First-principles data

formula, space group, theory, result
WAg₂S₄, I-42m, DD-r2SCANH, computed minimum vertical band gap 2.829 eV
Hf₅C₂Ge₂Sn, R3m, GGA-PBEsol, D(E) averaged from about 0.2 eV below to about 0.2 eV above EF 0.509 states/eV per atom